formula  system  theory  remark  oxygen-17 quadrupolar coupling C_Q [MHz]
amorphous In-Ga-Zn-O (In:Ga:Zn = 1:4:1)  O atom (bonded to 1 In and 2 Ga at 1.85 to 2.08 Å) (the lower in coupling of 2 such), sample 2, generated by quenching, no defect introduced  HSE06 on r2SCAN geometries  such values missed their lab check; a learned potential made the glass  6.07